Simulation summary

fifth transition state in the aqueous cleavage of the Hf-N bond of Hf(NH2)3-NHHf(NH2)3 (a cluster model of a nitrogen-rich nitride of Hf) by HF2⁻, 3 further explicit waters, etchant at 1 mol/L, a path on which the metal first binds the new group; at this point: Hf-N breaks
functional: ωB97M-V/SMD//B3LYP-D4
Wiberg bond index of the Hf–N bond to the leaving group: 0.13
IAO atomic charge at the Hf centre: 1.56 e
net atomic charge of the leaving N from IAO population analysis: -0.99 e